DFT results

Task: estimate the r2SCAN on HSE06 geometries result for Zn on Al's site next to interstitial Cu in α-Al2O3 in R-3c (charge +1, spin 1/2, about C1 symmetry, nucleus: Cu with 6 O at 1.95 to 2.09 Å, 1 Zn at 2.18 Å and 1 Al at 2.28 Å, part of the defect and with the most spin) (remark: transition-metal guests' couplings missed their lab check; much of the isotropic part may be the PAW potential's error; the orbital term is left out, and may be large).
Answer: isotropic ⁶³Cu hyperfine coupling a -253 MHz